Simulation summary

| formula | space group | method | remark | result |
|---|---|---|---|---|
| Sc3Se4 | Cmmm | r²SCAN | metallic, and in good metals electrons carry most of the heat | electronic part of the thermal conductivity at room temperature derived from the electrical resistivity via the W–F law 26 W m⁻¹ K⁻¹; K/μ 1.44; compressional wave velocity 5.19 km/s; shear wave velocity 3.11 km/s; average sound velocity 3.44 km/s; θD 362 K; glass limit of κ_lat 0.79 W m⁻¹ K⁻¹ |
| Mn-Pd-Au compound MnPd₅Au₂ | No. 55 | r²SCAN | - | net spin moment 0.00 Bohr magnetons per atom |
| actinium tin chloride (Ac₂SnCl₂) | No. 164 | r2SCAN+rVV10 shifted to the HSE06 gap | - | static refractive index n(0) 3.09; electronic part of the relative permittivity (εel) 9.52; optical constant n at 589 nm 2.79; long-wavelength Δn 0.374; optical birefringence at 589 nm 1.094; direct-transition absorption onset at α = 1 × 10⁴ cm⁻¹ 1.14 eV |
| Pb₂CoPoO₆ | No. 2 | r2SCAN+U | - | cell volume per atom 13.7 Å³ per atom |
| hafnium bismuth arsenide (Hf₂BiAs) | No. 160 | r²SCAN | - | cell volume per atom 22.4 Å³ per atom |
| rubidium lithium bismuth iodide (RbLi₂BiI₆) | No. 148 | r2SCAN+rVV10 | - | hole eff. mass (ab plane) 1.6 m_0; hole mass parallel to the c-axis 40 m_0 |
| Y-Zn-In-Al compound Y₄Zn₂InAl | No. 166 | r²SCAN | - | 4d-projected electron count per Y site in the occupied bands 2.3; yttrium 4d band centre (filled states only, Fermi level at zero) -1.82 eV; 3d-projected electron count per Zn site in the occupied bands 9.9; zinc 3d band centre (filled states only, Fermi level at zero) -7.24 eV; 5s-projected electron count per In site in the occupied bands 1.2; indium 5s band centre (filled states only, Fermi level at zero) -5.86 eV |
| YSeF | P21/m | r2SCAN shifted to the HSE06 gap | - | refractive index along the b axis at 589 nm 2.24; refractive index n in the crystallographic c direction at λ = 589 nm 2.28; refractive index along a* (λ = 589 nm) 2.43 |
| La-Ni-Ga-Al compound La₃NiGa₈Al₂ | No. 47 | r²SCAN | - | La 5d projected DOS at the Fermi level (states/eV per La atom) 0.53; La 4f projected DOS at the Fermi level (states/eV per La atom) 0.062; Ni 3d projected DOS at the Fermi level (states/eV per Ni atom) 0.12; Ga 4s projected DOS at the Fermi level (states/eV per Ga atom) 0.012; Ga 4p projected DOS at the Fermi level (states/eV per Ga atom) 0.15; Al 3p projected DOS at the Fermi level (states/eV per Al atom) 0.15 |
| KCaGeBr₅ | No. 15 | r2SCAN+rVV10 | - | effective electron mass at 10° to the c direction 0.77 m_0; me* (10° from a*) 2.5 m_0; me* along b 3.2 m_0 |
| lanthanum copper selenide (La₂CuSe₄) | No. 11 | r2SCAN+rVV10 | - | La 5d projected DOS at the Fermi level (states/eV per La atom) 0.015; La 4f projected DOS at the Fermi level (states/eV per La atom) 0.017; Cu 3d projected DOS at the Fermi level (states/eV per Cu atom) 0.060; Se 4p projected DOS at the Fermi level (states/eV per Se atom) 0.093 |
| cesium sodium iodide (CsNa₃I₄) | No. 65 | r2SCAN+rVV10 shifted to the HSE06 gap | - | direct-transition absorption onset at α = 1 × 10⁴ cm⁻¹ 4.40 eV; calculated energy difference ΔE (absorption onset minus band gap) 0.07 eV; direct-transition absorption onset at α = 10 × 10⁴ cm⁻¹ 5.39 eV; α_dir(589 nm) 0.00 per μm; photovoltaic efficiency limit of a 0.5 μm film from direct optical transitions 0.0 % |